transition-state theory on optB88-vdW//r2SCAN+rVV10 predicts that AlCl3 adsorbed on model SiOCH: methylated a-SiO₂, 2.8 Si-CH₃ nm⁻², 1.4 OH nm⁻² (1.45 nm² surface unit cell) (remark: not checked against measurements; one patch of a glass that a learned potential made; the slab may have a lower form) has a Arrhenius activation energy of molecular desorption (250 °C) of 1.30 eV, a log10 of the rate constant of molecular desorption in s⁻¹ (150 °C) of 1.4, a log10 of the rate constant of molecular desorption in s⁻¹ (250 °C) of 4.4, a log10 of the rate constant of molecular desorption in s⁻¹ (350 °C) of 6.4 and a log10 of the rate constant of molecular desorption in s⁻¹ (450 °C) of 7.8.